Computed values

elementary step CH3CH2I* → CH3CHI* + H* on PF3-covered Ir(111) with 2.9 preadsorbed PF3 per nm², 1.03 nm² cell by RPBE//rev-vdW-DF2 (remark: not checked against measurements; an adsorbed state may be short-lived) -> reaction energy (each species adsorbed separately) 0.83 eV
surface reaction SiH3CH3* → SiH2CH3* + H* on NiSi (111), Ni/Si-terminated, carrying 1.9 Cp per nm² beforehand, 1.54 nm² cell by r2SCAN+rVV10//rev-vdW-DF2 (remark: not checked against measurements; an adsorbed state may be short-lived) -> reaction energy (each species adsorbed separately) -1.40 eV
reaction HCl* + O* → OH* + Cl* on Al/Cu-terminated η2-CuAl(001) (axes b < c < a) by r2SCAN+rVV10//rev-vdW-DF2 (remark: not checked against measurements) -> reaction energy (each species adsorbed separately) -1.77 eV
CH3CH2OH* → CH3CH2O* + H* step on the (0001) facet of Ru precovered with 1.3 DMPD per nm², 1.59 nm² cell, dmpd: 2,4-dimethylpentadienyl by r2SCAN+rVV10//rev-vdW-DF2 (remark: not checked against measurements) -> reaction energy (each species adsorbed separately) -0.74 eV